GaN, O-for-N substitution, in the q = +1 charge state
functional: DFT (PBEsol)
on-site force constant of O (softest direction): 10.3 eV/Å²
on-site force constant of O (intermediate direction): 10.5 eV/Å²
on-site force constant of O (stiffest direction): 10.5 eV/Å²